Computed values

1. Ni_i in amorphous AlN, charge state +1, E_F at midgap, averaged over the lowest-energy site of each cell: DFT-r2SCAN (remark: not checked against measurements; a learned potential made the glass) solution energy (against bulk Ni) 1.33 eV, solution energy (against a free Ni atom) -3.26 eV